compound	symmetry	case	method	vacuum work function [eV]
Mg₂Y₃Au₃Zn(010) surface	#38	19.5 Å thick film	DFT-r2SCAN	3.39